Simulation summary

Within rev-vdW-DF2, an ordered monolayer of the thiol C11H24OS (R-SH → RS* + ½ H2, R = 11-hydroxyundecyl) on pristine Cu(111) (areal density 3.64 nm⁻², 1-molecule supercell) (remark: this kind of calculation missed its lab check; without the metal adatoms that real thiolates bind; such tilts were far too large) is found to have a chain tilt angle from the surface normal of 54 °.